Simulation summary

| Formula | Space group | Case | Functional | Energy relative to the unstrained cell [meV/atom] | Shear stress [GPa] |
|---|---|---|---|---|---|
| CsRbBi2S4 | C2 | +3.6% shear strain between [100] and [010] | PET-OMat-S (machine-learned potential) | 0.807 | 0.183 |